Calculations on NbVRu in Cm, No. 8 with LDA (remark: doubtful: it includes the strain energy of another functional's geometry) yield an energy of mixing from V2Ru and Nb2Ru in the I4/mmm structure of 47.49 meV/atom.